Calculated properties

| Compound | System | Theory | Remark | Initial-state term of ΔEB(Br 3d5/2) relative to Br bonded to Br in gaseous Br2 [eV] |
|---|---|---|---|---|
| clean α-Al2O3(0001) surface | Br atom (bonded to Br) of intact adsorbed Br2, at a coverage of 0.73/nm² | r2SCAN ΔSCF on r2SCAN+rVV10 geometries | not checked against measurements | -0.58 |